The phosphorus interstitial in bixbyite In2O3 (charge state +5) was studied in DFT (PBEsol), where its d(P–O) to the closest O atom equals 1.55 angstrom, its 2nd to 3rd shortest P–O interatomic distance equals 1.56 angstrom and its 4th shortest P–O interatomic distance equals 1.57 angstrom.
Within rev-vdW-DF2, the reaction Ir(EtCp)(chd)* → Ir(cyclo[CH2CHCHCHCHCH])(EtCp)* + H* on Ir(111) precovered with 3.7 NH per nm² (1.61 nm² cell, chd: 1,3-cyclohexadiene) (remark: this method missed its lab check on clean surfaces' barriers; the layer has a lower arrangement that the search missed; the search may have missed a lower arrangement of the layer) is found to have an E_TS − E_IS, with the adsorbed reactant as initial state of 0.98 eV.
A magnesium-for-antimony substitution in BiSbTe3 (P2/m, No. 10) (ordered compound, μ_i set to the pure elements) was studied in r²SCAN+rVV10 with HSE06 band edges (remark: an unsure finite-size correction; not checked against measurements), where its ΔH_f (E_F = E_VBM + E_g/2) equals -1.66 eV and its energetically most favorable charge state, Fermi level halfway between VBM and CBM equals -1 e.
Within r²SCAN+rVV10, SrZrO3 perovskite with 2 Ta on Zr sites and 1 strontium vacancy per 8 f.u. (most stable of the configurations tested, unstressed, P1 space group) (remark: not checked against measurements) is found to have an O character of the VBM of 0.97, a CBM Zr fraction of 0.50, a CBM Ta fraction of 0.36, a CBM O fraction of 0.07 and a CBM Sr fraction of 0.07.
A fluorine-for-oxygen substitution next to a niobium-for-zirconium substitution in baddeleyite (ZrO2) (minimum-energy configuration at every charge state) was studied in DD-r²SCAN (remark: the pair may not be bound; not checked against measurements), where its min eig(P_ij), elastic dipole tensor, q = +2, E_F − E_VBM = 0 (positive for expansion) equals -12.0 eV, its elastic dipole tensor, middle principal component, q = +2, E_F at VBM, positive if the defect expands the lattice equals -2.0 eV and its P_1 in the +2 charge state for E_F = E_v (elastic dipole principal values ordered P_1 ≥ P_2 ≥ P_3, positive for dilatation of the crystal) equals -0.6 eV.
Within r²SCAN on r²SCAN+rVV10 geometries, a surface O atom (bonded to H and 3 Zn; donating an H bond to S; 0.1 Å below the adsorbate-free surface's top heavy atom) beside reacted EtSH (split into C2H5S (on Zn) and H (on O)) on ZnO(10-10) (wurtzite, clean surface) (adsorption density 0.75 nm⁻²) (remark: other products may be lower) is found to have an O Bader charge (ground state) of -1.32 e and a final-state partial charge on O from Bader analysis, including the charge of the core hole of -0.85 e.
An In atom (with a share of the trapped electrons; neighbours O at 2.12, 2.13, 2.25, 2.28 and 2.37 Å; nearest metal In at 2.80 Å; 2.38 Å from the defect) at an O vacancy with one H 3.0 Å away (charge -1; as H on metal; the missing O was bonded to 2 In and 1 Zn; the metals nearest to the vacant site are In at 1.4 Å, In at 2.4 Å, Zn at 2.6 Å, Ga at 3.1 Å and In at 3.7 Å) in low-density amorphous InGaZnO4 (4.75 g/cm³) was studied in r²SCAN ΔSCF (remark: not checked against measurements; a learned potential made the glass; metals trap two of the electrons, and in HSE06 such forms are almost never as stable as charge +1; without the cell's charged background, about 0.2 eV higher per unit of positive charge), where its ΔE_B(In 3d) with respect to the pristine-film In average equals -0.30 eV.
Within HSE06 ΔSCF on r²SCAN+rVV10 geometries, a Cl atom (bonded to Si; one of 2 alike) of intact adsorbed SiCl4 on hydroxylated anatase TiO2(001) surface (4.7 terminal OH/nm²) (adsorption density 0.78 nm⁻²) (remark: not checked against measurements; the real surface's full reconstruction is left out) is found to have a Cl 2p3/2 XPS chemical shift referenced to the Cl atom bonded to Si in the free SiCl4 molecule of -1.60 eV.
H_i near Al2O3/As-terminated GaAs(001) (2.4 Å into the GaAs from interface 2, the lower As-terminated (001) face of GaAs against Al2O3, bonded to 1 As at charge +1, bonded to 1 Ga at charge -1) was studied in TASK (remark: one site in one model; shallow levels aren't counted; its depth differs with its charge), where its thermodynamically stable charge state for E_F at the GaAs valence band maximum equals 1 e and its charge state with the lowest formation energy for E_F at the CBM of GaAs equals -1 e.
Within rev-vdW-DF2//r²SCAN+rVV10, the etch step Cl2(g) → Cl (on a further Ge) + Cl (on a further Si), with the surface's Ge-Si parted (the first reaction of Cl2 near the Si-Ge dimer bond of (*GeH)(*Si)2SiH) on (100) surface of Si0.5Ge0.5 in the 2×1 reconstruction with one H at each end of every dimer (at a site with one Si that starts bonded to H at 1.49, Si at 2.35, Si at 2.36 and Ge at 2.46 Å, 1.22 nm² cell) (remark: not checked against measurements; one random arrangement of the alloy) is found to have an E_ads = E(surface + reactant) − E(surface) − E(reactant) of -0.27 eV and a relative energy of the product (separated reactants = 0) of -2.96 eV.
Within r²SCAN+rVV10, the reaction 1/2 O2(g) → O(surface) on initially bare Au(111), after adsorbing 1.1 O per nm² (0.87 nm² cell) (remark: this method missed its lab check) is found to have a coverage-averaged reaction energy, 0 → this coverage of -0.20 eV.
the vapor-phase conversion of WF6 and In(CH3)3 into W(CH3)F5 and In(CH3)2F by exchange of ligands was studied in PW6B95-D3(BJ)//ωB97X-D3(BJ) (ωB97X-V for some structures) (remark: not checked against measurements; the saddle lies below the separated products), where its H(TS) − H(separated reactants) at 298 K on the singlet (S = 0) surface equals 44.7 kJ/mol.
Within r²SCAN+rVV10//rev-vdW-DF2, solid Ir(cod)(C5H5) (hypothetical molecular crystal built by substitution into the Co analogue's structure, P21/c, 4 f.u. per primitive cell) (remark: the same calculation in rev-vdW-DF2 missed its lab check on differences between like compounds) is found to have a ΔH_sub(298 K) of 105.5 kJ/mol.
R3m-phase InGaZnO4 doped on the Zn site at Sb/(Sb + Zn) = 11.1 at.% (1.4×10²¹ Sb atoms/cm³) (crystalline, Ga and Zn in distinct layers, ordered neutral dopants, lattice constants fixed at pristine r2SCAN values, dopant site symmetry m, SOC neglected) was studied in TASK on r²SCAN geometries (remark: not checked against measurements; another form is close in energy, and other methods may prefer it), where its doping-induced valence band edge shift (aligned at the host cores) equals -0.165 eV, its remaining spectral weight at the top of the valence band equals 78 %, its Sb character of the VBM equals 0.3 %, its host-core-aligned shift of the conduction band minimum (CBM) with doping equals 0.349 eV, its conduction-band-edge spectral weight after doping equals 70 % and its Sb-projected weight of the conduction-band edge equals 8.6 %.
Ag on Mo's site in amorphous Mo2C (mean over sites) was studied in DFT (r2SCAN) (remark: not checked against measurements; a learned potential made the glass; sites were chosen for an easy hop of the host's atom), where its impurity–vacancy binding energy with a neighboring V_Mo (positive values mean attraction) equals 0.42 eV.
the reaction MoO2Cl2(g) + 10 SiH2Cl2(g) → MoSi2(s) + 5 SiHCl3(g) + SiCl2(g) + 2 SiO(g) + 5 H2(g) + 5 HCl(g) was studied in RPBE//rev-vdW-DF2 (remark: this method missed its lab check, putting depositions too far uphill), where its ΔE_elec of reaction equals 5.51 eV, its reaction free energy ΔG(T = 200 °C, p_i = 1 bar for each gas) equals 1.36 eV, its reaction free energy ΔG(T = 300 °C, p_i = 1 bar for each gas) equals 0.58 eV and its reaction free energy ΔG(T = 400 °C, p_i = 1 bar for each gas) equals -0.21 eV.
A gallium-for-silicon substitution next to the lithium interstitial in α-quartz SiO2 (charge +1, spin 1/2, about C1 symmetry, nucleus: Si with 4 O at 1.59 to 1.70 Å, 1.7 Å from the atom with the most spin) was studied in r²SCAN on HSE06 geometries (remark: HSE06, which gave the structure, may spread the hole too far; the isotropic part lacks core polarization), where its isotropic ²⁹Si hyperfine parameter A_iso equals 30.3 MHz and its b(²⁹Si) (A∥ = a + 2b) equals 0.50 MHz.
the aqueous cleavage of the Sn-O bond of Sn(CH3)2(OH)-OSn(OH)2CH3 (a cluster model of a tin-oxo resist) by F⁻ (3 additional explicit waters, etchant concentration 1 mol/L, via initial coordination of the entering group to the metal) was studied in ωB97M-V/SMD//B3LYP-D4 (remark: this method missed its lab check; includes the metal's uptake of water; the metal may hold too few waters; forms with a further bridge, which can be much lower, were left out), where its ΔE_elec of the reactant complex vs. separated reactants equals -73.1 kJ/mol, its first transition-state electronic energy relative to the reactant asymptote (Sn–F formation, Sn–O scission) equals -60.5 kJ/mol, its electronic energy of the intermediate (bond intact, new non-water ligand on the metal) relative to separated reactants equals -96.5 kJ/mol and its E_el(product complex) − E_el(separated reactants) equals -78.1 kJ/mol.
a Ge dangling bond (backed by two Ge and one O) near the interface of GeO2 on Ge(001) (0.9 Å into the Ge from interface 1, total charge 0, reaction: among the atoms of Ge-H + HCl, a step that breaks Ge-H and O-H and forms Ge-Cl and H-H) was studied in DFT (r2SCAN) (remark: one path at one site in one model; a more direct path may be much lower; not checked against measurements), where its energy of the transition state with respect to a lone neutral passivated site and a free HCl molecule equals 1.46 eV.
The 11 O atoms (those within 4 Å of the defect) at an O vacancy (charge 0; the missing O was bonded to 3 Ga and 1 Zn; nearest metals Ga at 1.6 Å, Ga at 1.7 Å, Ga at 2.1 Å, Zn at 2.4 Å and Ga at 3.1 Å) in amorphous Ga-Zn oxide (Ga:Zn = 1:2) was studied in DFT (r2SCAN) (remark: not checked against measurements; a learned potential made the glass), where its average O 1s XPS binding-energy shift (initial-state approximation, referenced to the same atoms without the defect) equals 0.04 eV.
Within ωB97M-V/SMD//B3LYP-D4, the aqueous cleavage of the Si-Si bond of Si(OH)3-SiH2CH3 (a cluster model of carbon-doped silicon) by F⁻ (associative attack at 1 molar etchant, with 3 more water molecules included explicitly) (remark: this method missed its lab check) is found to have a ΔE_elec of the reactant complex vs. separated reactants of -57.9 kJ/mol, an E_el(TS1, Si-F formation) − E_el(separated reactants) of -35.6 kJ/mol, an electronic energy ΔE of the first intermediate (an adduct) with the separated reactants as zero of -47.9 kJ/mol, a ΔE_el(TS2, Si–Si cleavage) vs. separated reactants of 1.5 kJ/mol, an electronic energy ΔE of intermediate 2 (after bond scission, with a new group bound to the centre) referenced to the free reactants of -18.3 kJ/mol and a ΔE_el of the H-transfer transition state TS3 vs. separated reactants of -13.0 kJ/mol.
Within DFT (r2SCAN), Mo3Al (Pm-3n, No. 223) (Cr3Si-type crystal, [100] shear loading on (011), cell otherwise free to relax) is found to have a deformation energy (21% strain in shear) of 217.0 meV per atom, a deformation energy (24.5% strain in shear) of 287.7 meV per atom, a deformation energy (28% strain in shear) of 363.8 meV per atom, a deformation energy (31.5% strain in shear) of 443.0 meV per atom and a deformation energy (35% strain in shear) of 521.4 meV per atom.
rutile TiO2 with 2 In for Ti and 1 O vacancy in 16 formula units (lowest arrangement found, stress-free, space group P1, the ideal rutile cell's axes a ≤ b) was studied in DFT (PBEsol) (remark: not checked against measurements; the rutile cell can't hold a distortion that may lower it; undoped rutile TiO2 comes out much too soft; includes local shifts around the defects), where its average polar displacement of Ti along a equals 0.044 angstrom, its average polar shift of Ti in the b direction equals 0.051 angstrom, its polar displacement parallel to c averaged over titanium sites equals 0.006 angstrom and its formal-charge ionic polarization equals 11.0 μC/cm2.
Within rev-vdW-DF2, an ordered monolayer of the carboxylic acid C11H5F17O2 (R-COOH → RCOO* + ½ H2, R = 1H,1H,2H,2H-perfluorodecyl) on bare Ti(0001) surface (coverage 2.69 molecules nm⁻², 1 per surface cell) (remark: this kind of calculation missed its lab check; r2SCAN+rVV10's magnetism here may be an artefact; such changes were mostly too negative; a carboxylate has bent over, and binds through its carbon too; without spin, though the layer may be magnetic) is found to have a work-function modification Δϕ due to the coating of -0.85 eV.
Within RPBE, an ordered alloy with As on 1 of 16 Ru sites in Ru (P63/mmc, No. 194) (neutral Ru15As supercell, space group P-6m2, uniaxial tension along [0001], all other stress components relaxed) is found to have a true tensile stress σ at ε = 12.5% of 29.3 GPa and a true tensile stress σ at ε = 15% of 28.1 GPa.
Within r²SCAN+rVV10, the reaction Ti-O + HF → Ti-F + H-O of one molecule with one Ti-O bond in amorphous phase of SrTiO3 (at one 1.8 Å bond picked as typical, with the attacked Ti bonded to 4 O, and the leaving O to 1 Ti and 4 Sr at angles of 83°, 86°, 106° and 120° to the bond, before the molecule comes) (remark: a learned potential made the glass) is found to have a net charge on the attacked Ti by Bader partitioning of 2.15 e and an AIM charge on the departing oxygen atom of -1.31 e.
A tin-for-hafnium substitution next to the nitrogen interstitial in monoclinic HfO2 (P21/c, No. 14) (charge +2, spin 1/2, about C1 symmetry, nucleus: N with 2 O at 1.34 to 1.37 Å and 4 Hf at 2.38 to 2.94 Å, part of the defect and with the most spin) was studied in r²SCAN on HSE06 geometries, where its ¹⁴N nuclear quadrupole coupling constant equals 5.18 MHz and its net spin within the atom's Voronoi cell equals 0.652 electrons.
The reaction Si2Cl6(g) + H* → SiCl3* + SiHCl3(g) (exchange with a surface group; the two bonds swap partners) at a surface Ge atom on H-passivated Ge(111) (surface cell area 1.25 nm²) was studied in HSE06-D3(BJ)//r²SCAN+rVV10 (remark: not checked against measurements), where its transition-state energy relative to the adsorbed state equals 2.04 eV, its transition-state energy relative to the separated reactants equals 1.52 eV, its reverse barrier height with respect to the products in their adsorbed state equals 2.77 eV and its overall energy barrier including desorption (largest rise from any state to a later one) equals 2.04 eV.
Within DFT (r2SCAN), an O atom (bonded to 2 Ga and 1 Zn; 3.49 Å from the defect) at interstitial H (charge +1; as a hydroxyl; nearest metals Zn at 2.4 Å, Zn at 2.5 Å, Ga at 2.6 Å, Zn at 2.7 Å and Ga at 3.0 Å) in amorphous gallium zinc oxide with an atomic Ga:Zn ratio of 2:1 (remark: such values missed their lab check; a learned potential made the glass; includes a lasting rearrangement of the glass) is found to have a ¹⁷O QCC (C_Q) of 5.57 MHz and a quadrupolar asymmetry parameter η_Q of 0.60.
The 84 O atoms in amorphous In-Zn oxide (In:Zn = 1:2) (defect-free, quenched sample 7) was studied in LAK on r²SCAN geometries (remark: such values missed their lab check; a learned potential made the glass), where its mean absolute ¹⁷O quadrupolar coupling constant C_Q over all sites equals 2.34 MHz, its mean abs(C_Q) of ¹⁷O (7 sites, O–metal CN = 3) equals 3.82 MHz, its mean abs(C_Q) of ¹⁷O (70 sites, O–metal CN = 4) equals 2.22 MHz and its mean abs(C_Q) of ¹⁷O (7 sites, O–metal CN = 5) equals 2.01 MHz.
Within DFT (PBEsol), the SnS-type monolayer SiGeSe2 with Si and Se in the upper half and Ge and Se in the lower half (with the polar displacement along the diagonal, on its own relaxed lattice) (remark: not checked against measurements; the gap closes, so it's sensitive to the k-mesh) is found to have an energy relative to the polar phase of 12.70 meV per 4-atom cell.
Within r²SCAN on r²SCAN+rVV10 geometries, the reaction B-O + HBr → B-Br + H-O of one molecule with one B-O bond in amorphous Si28B6P4O75 (BPSG, 3 B : 2 P : 14 Si) (attack on B in one BO3 unit, breaking a representative 1.36 Å bond to the O that bridges 1 B and 1 Si at 137°) (remark: not checked against measurements; the glass is a bond-switching model) is found to have an E(pre-reaction complex) − E(empty glass) − E(free molecule) of 0.48 eV.